DFT-PBEsol gives ZnAu2Ge [Fm-3m, cubic] an electronic density of states near the Fermi level (within about 0.2 eV) of 0.457 states/eV per atom, a Fermi-surface average of vF of 8.752 10⁵ m/s, an unscreened plasma energy averaged over polarisation directions of 8.078 eV and a ρ × λ (directional average) of 7.486 10⁻¹⁶ Ω m².
rVV10 gives TiReS2Te2 [P3m1] an electronic density of states near the Fermi level (within about 0.2 eV) of 0.898 states/eV per atom, a G_VRH of 12.57 GPa, a VRH Young's modulus of 34.33 GPa, a single-crystal elastic constant C11 of 90.48 GPa, a single-crystal elastic constant C12 of 65.29 GPa and a single-crystal elastic constant C13 of 14.83 GPa.
DFT-r2SCAN predicts that PbAgF6 [P-1, triclinic] (lattice parameters set to AgSnF6 values) has an electronic density of states near the Fermi level (within about 0.2 eV) of 0.574 states/eV per atom.
DFT-r2SCAN gives SnScMg2 [P4/mmm, tetragonal] an electronic density of states near the Fermi level (within about 0.2 eV) of 0.351 states/eV per atom and a Fermi-surface average of vF of 6.808 10⁵ m/s.
v2-sregTM gives GaIn [P-6m2, hexagonal] an electronic density of states near the Fermi level (within about 0.2 eV) of 0.452 states/eV per atom and a Fermi-surface average of vF of 13.40 10⁵ m/s.
optB88-vdW predicts that AlRu3Mo2 [P4/mmm, tetragonal] has an electronic density of states near the Fermi level (within about 0.2 eV) of 0.911 states/eV per atom.
DFT-PBEsol predicts that Hf2B [R3m] has an electronic density of states near the Fermi level (within about 0.2 eV) of 0.572 states/eV per atom.
AM05 predicts that Li3Ba2Ge [R-3m, rhombohedral] has an electronic density of states near the Fermi level (within about 0.2 eV) of 1.086 states/eV per atom.
DFT-HSE06 predicts that CuTa3 [P4/mmm, tetragonal] has an electronic density of states near the Fermi level (within about 0.2 eV) of 0.661 states/eV per atom and a Fermi-surface average of vF of 4.488 10⁵ m/s.
DFT-r2SCAN predicts that Cu3Ni [Pm-3m, cubic] has an electronic density of states near the Fermi level (within about 0.2 eV) of 0.506 states/eV per atom and a Fermi-surface average of vF of 4.545 10⁵ m/s.
vdW-DF2 gives Rh6VW [P-6m2, hexagonal] an electronic density of states near the Fermi level (within about 0.2 eV) of 0.713 states/eV per atom.
MS-B86bl gives Cu2ZrTi [P4mm, tetragonal] (lattice parameters set to HfZrCu2 values) an electronic density of states near the Fermi level (within about 0.2 eV) of 0.677 states/eV per atom and a Fermi-surface average of vF of 3.802 10⁵ m/s.